DFT results

Within r2SCAN molecular dynamics, one impact of a neutral 75 eV Ar atom on fluorinated m-HfO2(-111) (18.3 F/nm²) (perpendicular incidence, target point 0.1 Å from the highest Hf, line 0.54 Å from F lying 1.8 Å above the top and 0.10 Å from Hf lying at the top, substrate at 0 K, depth zero at the host's highest atom and negative above it) (remark: one trajectory, not a mean) is found to have a ΔE_pot at 20.7 fs of 12.39 eV, a ΔE_pot at 27.9 fs of 29.75 eV, a ΔE_pot at 50.5 fs of 22.16 eV, a ΔE_pot at 70.8 fs of 24.88 eV, a ΔE_pot at 92.3 fs of 25.26 eV and a ΔE_pot at 113.7 fs of 28.31 eV.